Calculated properties

| Crystal | Method | Remark | ΔG_ads (harmonic approximation, 200 °C, 10 Pa) [eV] | ΔG_ads (harmonic approximation, 300 °C, 10 Pa) [eV] | ΔG_ads (harmonic approximation, 400 °C, 10 Pa) [eV] |
|---|---|---|---|---|---|
| CO on Al/Co-terminated CoAl(110) | rev-vdW-DF2 | this method missed its lab check on binding energies | -1.13 | -0.90 | -0.67 |